With rev-vdW-DF2, we obtain for Si-terminated MnP-type RhSi(011) with N substituted for one Rh atom 0.5 Å below the surface (shortest axis b, longest axis c, nitrogen relaxes out of the lattice site) a height of N relative to the top atomic plane of the clean surface of -0.93 Å, a displacement Δr of N from its nominal lattice site of 1.12 Å, a shortest N–Si distance of 1.79 Å, a Bader net atomic charge Q(N) of -2.04 e and a Δr_max (host atoms) of 0.48 Å. Calculations on the transition-state structure for N diffusing into the Ru(0001) slab (most weakly bound N adatom at a coverage of 10.5 atoms/nm² (6 per cell), the rest remaining adsorbed, between its most stable surface site and its most stable subsurface site within 2.15 Å of the surface) with rev-vdW-DF2 yield a height of N relative to the top atomic plane of the clean surface of 0.33 Å, a shortest N–Ru distance of 1.82 Å, a distance d_N–N to the nearest neighbouring N of the overlayer of 2.89 Å and a Bader net atomic charge Q(N) of -0.89 e. With rev-vdW-DF2, we obtain for the transition-state structure for N diffusing into the Al(111) slab (between the most stable adsorbed and absorbed (≤ 2.15 Å deep) states of N, at 2.0 atoms/nm²) a height of N relative to the top atomic plane of the clean surface of -0.91 Å, a shortest N–Al distance of 1.90 Å and a Bader net atomic charge Q(N) of -2.50 e. Calculations on the TS geometry for migration of atomic nitrogen into the RuAl(100) surface terminated by Al (the most weakly bound atom of an adsorbed layer of 9.8 N atoms/nm² (7 per cell), with the others left on the surface, between its most stable site up to 2.15 Å deep and that 2.15 to 4.3 Å deep) with rev-vdW-DF2 (remark: the saddle leads to a state with another adatom moved) yield a height of N relative to the top atomic plane of the clean surface of -1.26 Å, a shortest N–Ru distance of 1.82 Å, a shortest N–Al distance of 2.00 Å, a distance d_N–N to the nearest neighbouring N of the overlayer of 2.66 Å and a Bader net atomic charge Q(N) of -1.41 e. Calculations on N_Zr in ZrSi2(021) (Si-terminated, site depth 4.6 Å) (axes c < a < b, N relaxes off the site) with rev-vdW-DF2 yield a height of N relative to the top atomic plane of the clean surface of -2.91 Å, a displacement Δr of N from its nominal lattice site of 1.79 Å, a shortest N–Si distance of 1.81 Å, a Bader net atomic charge Q(N) of -2.17 e and a Δr_max (host atoms) of 0.31 Å. Calculations on the transition state for diffusion of N into the Si-terminated tetragonal MoSi2(112) surface (1.2 N/nm², most stable subsurface site at depth ≤ 2.15 Å ↔ most stable site at depth 2.15–4.3 Å) with rev-vdW-DF2 yield a height of N relative to the top atomic plane of the clean surface of -2.88 Å, a shortest N–Si distance of 1.81 Å, a shortest N–Mo distance of 1.98 Å and a Bader net atomic charge Q(N) of -2.02 e. Calculations on subsurface N interstitial at the Si-terminated NiSi2(111) surface (most stable subsurface site within 2.58 Å of the surface, 2.0 N per nm²) with rev-vdW-DF2 (remark: a whole plane shifted sideways, so it may depend on the slab's size) yield a height of N relative to the top atomic plane of the clean surface of -1.59 Å, a shortest N–Si distance of 1.74 Å, a shortest N–Ni distance of 1.92 Å and a Bader net atomic charge Q(N) of -2.08 e. Calculations on the Si-terminated (021) surface of C49-TiSi2 containing one N-on-Ti point defect at a depth of 4.2 Å (axes a < c < b, N relaxes off the site) with rev-vdW-DF2 (remark: the real surface would probably be partly covered by its own adatoms) yield a height of N relative to the top atomic plane of the clean surface of -2.80 Å, a displacement Δr of N from its nominal lattice site of 1.73 Å, a shortest N–Si distance of 1.79 Å, a shortest N–Ti distance of 2.08 Å, a Bader net atomic charge Q(N) of -2.16 e and a Δr_max (host atoms) of 0.24 Å. With rev-vdW-DF2, we obtain for a substitutional N impurity at a lattice site 2.2 Å beneath the (111) surface of Ir (N does not stay on-site when relaxed) a height of N relative to the top atomic plane of the clean surface of -1.03 Å, a displacement Δr of N from its nominal lattice site of 1.15 Å, a shortest N–Ir distance of 1.96 Å, a Bader net atomic charge Q(N) of -0.66 e and a Δr_max (host atoms) of 0.08 Å. With rev-vdW-DF2, we obtain for a substitutional N impurity at a lattice site 1.2 Å beneath the (110) surface of Cu (N does not stay on-site when relaxed) (remark: metastable, as a structure with a displaced host atom lies lower) a height of N relative to the top atomic plane of the clean surface of 0.50 Å, a displacement Δr of N from its nominal lattice site of 1.66 Å, a shortest N–Cu distance of 1.92 Å, a Bader net atomic charge Q(N) of -0.99 e and a Δr_max (host atoms) of 0.41 Å.